DFT results

crystal & functional & AMSET electron drift mobility at T = 600 K [cm2/V·s] & maximum n-type power factor at 600 K (AMSET) [μW/(cm K²)] & S (AMSET, n$_{e}$ = 10¹⁹ cm⁻³, T = 600 K) [uV/K] & zT_max (n-type, 600 K, assumed κ$_{lat}$) & electron mobility μ$_{e}$ at 600 K along the second-highest-mobility axis (AMSET) [cm2/V·s] & electron POP scattering rate at 600 K (undoped crystal) [per ps] \\
\hline
wurtz-stannite MgCu$_{2}$SiS$_{4}$ & AMSET without the carriers' screening of phonons (r²SCAN's bands fitted to HSE06's, with spin-orbit coupling) & 54 & 9.3 & -289 & 0.32 & 55 & 72.1 \\